Compound & Space group & Functional & Formation energy [eV/atom] \\
\hline
orthorhombic SSeSn$_3$Te & Imm2 & PBEsol & -0.38 \\